Computed values

cyclo[C(CHCH3)CHCHCHCH] adsorbed on Al/Ir-terminated IrAl(110) was studied in r²SCAN+rVV10//rev-vdW-DF2 (remark: the same calculation in rev-vdW-DF2 missed its lab check), where its Ead (negative = bound) equals -2.81 eV and its reaction energy of formation from gaseous CH₄ and gaseous H₂ equals 6.53 eV.
An O atom (bonded to 1 In, 2 Ga and 1 Zn; 2.72 Å from the defect) at interstitial H (charge +1; as a hydroxyl; nearest metals Ga at 2.5 Å, In at 2.7 Å, Zn at 2.7 Å, In at 2.9 Å and Ga at 2.9 Å) in amorphous oxide with a metal composition of In:Ga:Zn = 1:2:1 was studied in HSE06 on r²SCAN geometries (remark: such values missed their lab check; a learned potential made the glass), where its C_Q (e²qQ/h) of ¹⁷O equals 4.72 MHz.